First-principles data

formula  symmetry  case  functional  remark  result
Li7MgCd4GaGe3O16  P1  -  r2SCAN  -  elastic shear modulus 37 GPa; modulus of elasticity 97 GPa
CsK4NaIn2NHS5  P1  -  HSE06  -  calculated Eg (direct) 3.16 eV; calculated energy gap including spin-orbit interaction 3.11 eV
Sr₃AsI₃  I4₁32, #214  -  r2SCAN  -  E_form -1.84 eV atom⁻¹
nickel nitrate  P3̄, #147  -  r2SCAN+U+rVV10  the magnetic order is undecided  largest atom-resolved magnetic moment 1.70 μB; saturation magnetization 0.26 T; E(lowest non-FM order) − E(FM) 0.0 meV per magnetic atom
aluminum monotelluride  P3̄m1, #164  -  a fit to the RPA's screening (on r2SCAN's bands)  -  screening wave vector 1.13 Å⁻¹
Zn₄Zr₃Li  Im3̄m, #229  -  r2SCAN  the magnetic order is undecided  largest atom-resolved magnetic moment 0.11 μB; saturation magnetization 0.05 T; absolute spin polarisation at the Fermi level 36 %; E(lowest non-FM order) − E(FM) 1 meV per magnetic atom
ScPdO₂  R3̄m, #166  -  r2SCAN  -  elastic shear modulus 55 GPa; modulus of elasticity 147 GPa
AlGaAc₂O₆  P4/mmm, #123  (111) facet  r2SCAN  -  γ_surf 1.63 J m-2
Ga₄Mg₇PbAg₄Se₁₆  P4̄, #81  -  HSEsol  -  density ρ 4.75 g/cc
TiSi2O6  P-1  -  HSE06  -  calculated Eg (direct) 5.38 eV
Mg₂₃Ca₂₄Ba₂₄Si₃P₄₆  Cm, #8  -  LAK  -  decomposition energy (negative if stable) 27 meV atom⁻¹
Ba10Sr6La4Cu5O10N10  Immm  -  PBEsol  -  elastic shear modulus 36 GPa; modulus of elasticity 94 GPa
Cr2AlC MAX phase  P63/mmc  (0001) surface  r2SCAN  -  γ_surf 2.44 J m-2
Ag2HfS3  P31m  Cl on S's site  derived from HSE06, and from a hydrogen-like model (on r2SCAN+rVV10's band mass), and from the study of a defect (r2SCAN+rVV10, against HSE06's band edges)  -  ionized donor formation energy with the Fermi level at the conduction band minimum 1.30 eV
Mg₁₀GeTe₁₂  P3, #143  -  r2SCAN  -  net magnetic moment μ 0.00 μ_B/atom
NaTl₂CdP₃O₁₂  C2/c, #15  -  r2SCAN+rVV10  -  elastic shear modulus 31 GPa; modulus of elasticity 83 GPa
VSiN₃  P3̄m1, #164  -  HSE06  -  calculated Eg (direct) 1.25 eV
Na₈GdGa₆Ge₅H₈BCO₂₄  P2, #3  -  a learned potential, on a structure that the potential relaxed and DFT didn't  -  volume of the MLFF-optimized structure without DFT optimization 14.60 Å^3/atom; formation energy from a machine-learning potential on its own relaxed structure without DFT relaxation -1.815 eV atom⁻¹; ΔE_MLIP vs. competing phases (MLIP-relaxed, not DFT-relaxed) 97 meV atom⁻¹
Ni₄O₃  Pm3̄m, #221  -  r2SCAN  -  elastic shear modulus 77 GPa; modulus of elasticity 204 GPa
Be₃Cu₂Mg  P6/mmm, #191  (112̄1) facet  r2SCAN  -  vacuum work function 4.57 eV
NiZnAg₂O₄  C2/c, #15  -  r2SCAN  -  calculated Eg 0.49 eV
TiSr₂GeO₆  Fm3̄m, #225  -  r2SCAN  -  net magnetic moment μ 0.00 μ_B/atom
NaSrAg  Cmcm  -  r2SCAN  -  density ρ 3.51 g/cc; decomposition energy (negative if stable) 22 meV atom⁻¹; cohesive energy 2.08 eV atom⁻¹; DOS at the Fermi level 0.50 per eV per atom
HfBeCu₂Te₄  P4̄2m, #111  -  HSE06  -  calculated Eg 1.96 eV